Crystal  Symmetry  System  Functional  Calculated band gap [eV]
Mo3WTa2C3N3  P31m, #157  -  r2SCAN  0.00
Tc2NbTa  Fm-3m, #225  (110) facet, 4.5 Å film  PBE  0.00
NbSnS2Se2  Cm  -  LDA  0.00
KAlF4  I-4m2  -  HSE06@PBE  8.59